formula & space group & system & theory & transition level ε(0/1-) measured from the VBM [eV] & transition level ε(0/1-) measured down from the CBM [eV] \\
\hline
monoclinic HfO2 & P21/c & Na on Hf's site, net spin 1 μB at charge 0 and 0 μB at charge -1, in a metastable form at charge -1 & DFT-HSE06 & 1.55 & 4.17 \\